Simulation summary

optB88-vdW predicts that BaPt2In (P63/mmc) (remark: doubtful) has an electronic DOS in a window of about ±0.2 eV centered on the Fermi energy of 0.409 states/eV per atom.
DFT-LDA predicts that DyTl (Pm3̄m) has an electronic DOS in a window of about ±0.2 eV centered on the Fermi energy of 5.863 states/eV per atom, an average Fermi velocity of 0.703 10⁵ m/s, a spin polarization around the Fermi energy of -87.57 % and a maximum spin magnetic moment on a single atom of 4.561 Bohr magnetons.
SG4 predicts that a (100)-oriented Au₂Zn₃ surface (Fdd2) (thickness t = 6.9 Å) has an electronic DOS in a window of about ±0.2 eV centered on the Fermi energy of 0.245 states/eV per atom.
r2SCAN+SOC predicts that a (100)-oriented ordered W₀.₅Mo₀.₅ surface (P4/nmm) (thickness t = 6.7 Å) has an electronic DOS in a window of about ±0.2 eV centered on the Fermi energy of 0.792 states/eV per atom.
optPBE-vdW predicts that Mo₃W₄ (R3m) has an electronic DOS in a window of about ±0.2 eV centered on the Fermi energy of 0.527 states/eV per atom.
TM predicts that a (100)-oriented HfSe₂SnTe₂ surface (C2/m) (thickness t = 12.5 Å) has an electronic DOS in a window of about ±0.2 eV centered on the Fermi energy of 0.337 states/eV per atom.
HISS predicts that a (001)-oriented hafnium monoboride surface (Cmcm) (thickness t = 6.4 Å) has an electronic DOS in a window of about ±0.2 eV centered on the Fermi energy of 0.345 states/eV per atom.
HSE gives the (001) surface of Sr2Pd2In3 (C2/m) (13.9 Å film) an electronic DOS in a window of about ±0.2 eV centered on the Fermi energy of 0.468 states/eV per atom.
HSE predicts that a (100)-oriented AsNbNi surface (Pnma) (thickness t = 9.4 Å) has an electronic DOS in a window of about ±0.2 eV centered on the Fermi energy of 0.414 states/eV per atom.
vdW-DF-C09 predicts that AgCoZr₄ (P4/mmm) has an electronic DOS in a window of about ±0.2 eV centered on the Fermi energy of 0.753 states/eV per atom and a maximum spin magnetic moment on a single atom of 0.000 Bohr magnetons.
GGA-PBEsol predicts that a freestanding sheet of NbNi₂SeTe₂ (P2₁/m) (2-layer stack) has an electronic DOS in a window of about ±0.2 eV centered on the Fermi energy of 0.545 states/eV per atom.
HSEsol predicts that a (001)-oriented Ag₈In surface (I4/mmm) (thickness t = 6.2 Å) (remark: doubtful) has an electronic DOS in a window of about ±0.2 eV centered on the Fermi energy of 0.247 states/eV per atom.
HSE predicts that a (0001)-oriented Ag₃Te surface (P6₃/mmc) (thickness t = 7.1 Å) has an electronic DOS in a window of about ±0.2 eV centered on the Fermi energy of 0.191 states/eV per atom.
As measured, Fe0.6Ni0.4 (alloy, Fm-3m) has an ordered moment of 2.44 μB (polycrystal, for Fe, 298 K, disordered, neutron scattering). DFT-LDA gives Fe₃Ni₂ (Pmna) an electronic DOS in a window of about ±0.2 eV centered on the Fermi energy of 1.175 states/eV per atom, a spin polarization around the Fermi energy of -22.86 % and a maximum spin magnetic moment on a single atom of 2.368 Bohr magnetons.
r²SCAN gives a (100) slab of Ca₂GeNi₂ (~9 Å thick, indexed on the ordered crystal's axes, outermost Ca replaced by Ba) an electronic DOS in a window of about ±0.2 eV centered on the Fermi energy of 0.613 states/eV per atom.
r2SCAN+SOC predicts that a (101̄0)-oriented Ca₃Ga₃PtSn₂ surface (P6̄2m) (thickness t = 6.2 Å) has an electronic DOS in a window of about ±0.2 eV centered on the Fermi energy of 0.710 states/eV per atom.
r2SCAN+D3(BJ) predicts that a freestanding sheet of Hf₂TaTe₆ (C2/m) (1-layer) has an electronic DOS in a window of about ±0.2 eV centered on the Fermi energy of 0.409 states/eV per atom.
HISS gives a (100)-oriented ordered Hf₀.₄Zr₀.₆C surface (C2/m) (thickness t = 9.5 Å) an electronic DOS in a window of about ±0.2 eV centered on the Fermi energy of 0.284 states/eV per atom.
GGA-PBEsol predicts that a (0001)-oriented Rh₃Ti surface (P6₃/mmc) (thickness t = 10.8 Å) has an electronic DOS in a window of about ±0.2 eV centered on the Fermi energy of 0.939 states/eV per atom.
HSEsol+SOC gives a (100)-oriented BiHfZr surface (I4mm) (thickness t = 11.2 Å) an electronic DOS in a window of about ±0.2 eV centered on the Fermi energy of 0.674 states/eV per atom.
r2SCAN+D3(BJ) gives a freestanding sheet of NbS₆SnW (Cm) (1-layer) an electronic DOS in a window of about ±0.2 eV centered on the Fermi energy of 0.359 states/eV per atom.
HSEsol predicts that the (100) surface of GdPt2Si2 (P4/nmm) (8.3 Å film) has an electronic DOS in a window of about ±0.2 eV centered on the Fermi energy of 0.212 states/eV per atom, a spin polarization around the Fermi energy of 16.48 % and a maximum spin magnetic moment on a single atom of 7.111 Bohr magnetons.
r²SCAN gives Y6FeSn2 (P-62m) an electronic DOS in a window of about ±0.2 eV centered on the Fermi energy of 0.490 states/eV per atom, a spin polarization around the Fermi energy of -6.34 % and a maximum spin magnetic moment on a single atom of 2.671 Bohr magnetons.
BLYP gives a (11-20) film of SrAgCu (about 11 Å thick) (remark: doubtful) an electronic DOS in a window of about ±0.2 eV centered on the Fermi energy of 0.373 states/eV per atom.